DFT results

Within MACE-MPA-0+D3(BJ) (machine-learned potential), Se4O9 (R-3) is found to have a bulk modulus B_0 of 34 GPa.

Within DFT-PBEsol, PtNb3Ta (No. 65) is found to have a bulk modulus B_0 of 209 GPa.

CsLiHfBr4Cl2 (C2) was studied in PET-MAD-S 1.6 (machine-learned potential), where its bulk modulus B_0 equals 13 GPa.

Nb2AlScO8 (No. 3) was studied in DFT (r2SCAN), where its bulk modulus B_0 equals 204 GPa.

ordered Sn0.5Ge0.5Se2 (No. 12) was studied in BEEF-vdW, where its bulk modulus B_0 equals 20 GPa.

ZnCuPdSc (No. 216) was studied in MACE-MPA-0 (machine-learned potential), where its bulk modulus B_0 equals 95 GPa.

Within DFT-PBEsol, InAlO3 (Pm-3m) is found to have a bulk modulus B_0 of 195 GPa.

Within DFT-PBEsol, W2MoH3 (No. 63) is found to have a bulk modulus B_0 of 304 GPa.

Within DFT-PBEsol, ordered Sn0.2Ge0.7Si0.1 (No. 1) is found to have a bulk modulus B_0 of 62 GPa.

Within SevenNet-l3i5 (machine-learned potential), ordered Cd0.5Zn0.5GeSb2 (No. 82) is found to have a bulk modulus B_0 of 36 GPa.

Pt3SrSi2 (No. 191) was studied in DFT-PBEsol, where its bulk modulus B_0 equals 148 GPa.

Within PET-OMat-S (machine-learned potential), Al2Pt3Ca (No. 191) is found to have a bulk modulus B_0 of 129 GPa.

Within PET-MAD-S 1.6 (machine-learned potential), ordered Ba1.5Sr1.5Zn (No. 71) is found to have a bulk modulus B_0 of 13 GPa.

Within EAM (force field), PdCo4Fe (No. 156) is found to have a bulk modulus B_0 of 168 GPa.

Within DFT-PBEsol, CsRbLi2Sn2S4 (Cm) is found to have a bulk modulus B_0 of 17 GPa.

pyrite-type ruthenium ditelluride was studied in PET-OMAD-S (machine-learned potential), where its bulk modulus B_0 equals 113 GPa.

Zn4HfSc3 (No. 123) was studied in DFT-PBEsol, where its bulk modulus B_0 equals 93 GPa.

Within DFT-PBEsol, Ru4VTi3 (No. 229) is found to have a bulk modulus B_0 of 244 GPa.

Within rVV10, Hf3Te5Se (R3) is found to have a bulk modulus B_0 of 29 GPa.

PbB2HfSe6 (No. 148) was studied in DFT-PBEsol, where its bulk modulus B_0 equals 50 GPa.

AgNi3 (No. 221) was studied in SevenNet-0 (machine-learned potential), where its bulk modulus B_0 equals 159 GPa.

Bi2Au3Rb2Cs (No. 166) was studied in PET-OMAD-S+D3(BJ) (machine-learned potential), where its bulk modulus B_0 equals 27 GPa.

SnNi6Ta (No. 123) was studied in DFT-PBEsol, where its bulk modulus B_0 equals 212 GPa.

Within hybrid DFT (HSE06), ordered PdAl0.25Ga0.75 (No. 229) is found to have a bulk modulus B_0 of 156 GPa.

Within DFT-PBEsol, Ga3In3Sb2P4 (No. 8) is found to have a bulk modulus B_0 of 62 GPa.

Within MACE-MPA-0 (machine-learned potential), ordered Hf0.25Zr0.75Zn (No. 229) is found to have a bulk modulus B_0 of 106 GPa.

Al2AgPt2Ru (No. 115) was studied in hybrid DFT (HSE06), where its bulk modulus B_0 equals 153 GPa.

Within DFT-PBEsol, AgCaSrAs (No. 216) is found to have a bulk modulus B_0 of 46 GPa.

monoclinic NiP2 (C2/c) was studied in DFT-PBEsol, where its bulk modulus B_0 equals 121 GPa.

Within DFT-PBEsol, PbCaS2 (R-3m) is found to have a bulk modulus B_0 of 61 GPa.

AlIn2BAs4 (No. 38) was studied in DFT-PBEsol, where its bulk modulus B_0 equals 69 GPa.

Within hybrid DFT (HSE06), Pd4Si (No. 65) is found to have a bulk modulus B_0 of 169 GPa. Measurements on Pd4Si (amorphous) find a bulk modulus of 180 GPa.